formula & space group & case & method & mean specific surface energy [J m⁻²] & mean direction-averaged surface stress (tensile positive) [N/m] \\
\hline
tetragonal Ga$_2$PtLaGe(101) slab & I4mm & La termination above Ga and, on the other side, Ga termination above Ge & r²SCAN & 1.25 & 1.8 \\